| Crystal | Case | Theory | Remark | Equivalent sphere diameter below which it is more stable than the monoclinic (P21/c) phase (at that phase's density) [nm] |
|---|---|---|---|---|
| a Wulff-shaped particle of non-polar orthorhombic (Pbcn) HfO2 | with water at a chemical potential of -1.5 eV from a free molecule's energy at 0 K, from bulk and surface energies alone | LDA on r²SCAN+rVV10 geometries | the same calculation in r2SCAN+rVV10 missed its lab check; rough under about 2 nm | 0.55 |
| a Wulff-shaped particle of tetragonal (P42/nmc) ZrO2 | with water at a chemical potential of -1.5 eV from a free molecule's energy at 0 K, from bulk and surface energies alone | r²SCAN+rVV10 | this method missed its lab check; rough under about 2 nm | 0.67 |